Calculated properties

formula, symmetry, case, functional, remark, result
ZrAu2Ga, -, "(110) film, about 9 Å thick, with Ag for the outermost Au", LDA, -, DOS near E_F (about ±0.2 eV) 0.604 states/eV per atom
Pd5Sn, R32, -, PBEsol, -, DOS near E_F (about ±0.2 eV) 0.634 states/eV per atom; Voigt–Reuss–Hill shear modulus 51.45 GPa; isotropic Young's modulus in the Voigt–Reuss–Hill (VRH) scheme 141.5 GPa; elastic stiffness constant C11 271.3 GPa; elastic stiffness constant C12 167.4 GPa; elastic stiffness constant C13 131.8 GPa
Mg4RhPd2Au(11-20) surface, R-3m, d_slab = 4.5 Å, PBEsol, doubtful, DOS near E_F (about ±0.2 eV) 0.204 states/eV per atom
Ba4Sr3Ca2(110) surface, C2/m, d_slab = 12.5 Å, HSE06, doubtful, DOS near E_F (about ±0.2 eV) 1.122 states/eV per atom
SrYSb(100) surface, I4/mmm, d_slab = 9.5 Å, r2SCAN, -, DOS near E_F (about ±0.2 eV) 1.035 states/eV per atom
In3Sn(111) surface, Pm-3m, d_slab = 10.8 Å, PBEsol, doubtful, DOS near E_F (about ±0.2 eV) 0.534 states/eV per atom
Hf3Te(110) surface, I-4, d_slab = 7.9 Å, MS1, -, DOS near E_F (about ±0.2 eV) 0.850 states/eV per atom
HfCuGe2(101) surface, P4/nmm, d_slab = 6.9 Å, r2SCAN, -, DOS near E_F (about ±0.2 eV) 0.562 states/eV per atom
CaMgYZn, P4mm, -, SCAN+rVV10, -, DOS near E_F (about ±0.2 eV) 0.767 states/eV per atom; mean Fermi speed 3.235 10⁵ m/s
Mg2Pt3Pd8(010) surface, P-1, d_slab = 17.7 Å, HSE06, -, DOS near E_F (about ±0.2 eV) 0.795 states/eV per atom
SrRuGe3, I4mm, -, PBEsol, -, DOS near E_F (about ±0.2 eV) 0.555 states/eV per atom
BaPtGa(001) surface, P213, d_slab = 6.8 Å, r2SCAN, -, DOS near E_F (about ±0.2 eV) 0.386 states/eV per atom
TaIrSi(001) surface, Pnma, d_slab = 7.3 Å, PBEsol, -, DOS near E_F (about ±0.2 eV) 0.628 states/eV per atom
Co2Pt3, I4/mmm, -, PBEsol, -, DOS near E_F (about ±0.2 eV) 0.968 states/eV per atom; spin polarisation near the Fermi level -55.73 %; Voigt–Reuss–Hill shear modulus 121.7 GPa; isotropic Young's modulus in the Voigt–Reuss–Hill (VRH) scheme 315.7 GPa; elastic stiffness constant C11 488.2 GPa; elastic stiffness constant C12 115.9 GPa
ZrTiCu, I4mm, "(110) surface, 8.6 Å film", LDA, -, DOS near E_F (about ±0.2 eV) 1.378 states/eV per atom
Ag3Cu, -, "(110) surface slab, approximately 8 Å thick, {100} in cubic notation, with gold replacing the outermost silver", HSE12s, doubtful, DOS near E_F (about ±0.2 eV) 0.298 states/eV per atom
Sr3In4Ga2, C2/m, "(010) surface, 4.9 Å film", optB88-vdW, -, DOS near E_F (about ±0.2 eV) 0.686 states/eV per atom
Ti5Ir6Zn, Immm, "(001) surface, 6.2 Å film", HSE06, -, DOS near E_F (about ±0.2 eV) 0.710 states/eV per atom
Zr3Sn(111) surface, Pm-3m, d_slab = 12.7 Å, v2-sregTM, -, DOS near E_F (about ±0.2 eV) 1.200 states/eV per atom
Cr3N, P6322, "(11-20) surface, 11.5 Å film", r2SCAN, -, DOS near E_F (about ±0.2 eV) 0.896 states/eV per atom
V4ZnGeC2(11-20) surface, P-6m2, d_slab = 7.3 Å, MVS, -, DOS near E_F (about ±0.2 eV) 0.782 states/eV per atom
PtBiS(001) surface, P213, d_slab = 9.4 Å, r²SCAN+SOC, -, DOS near E_F (about ±0.2 eV) 0.341 states/eV per atom
ScTeSe4, C2/m, "2D sheet, N = 2 layers", r²SCAN+rVV10, -, DOS near E_F (about ±0.2 eV) 0.503 states/eV per atom
Ca3Ag2Zn(110) surface, P4/mmm, d_slab = 10.2 Å, LDA, -, DOS near E_F (about ±0.2 eV) 0.832 states/eV per atom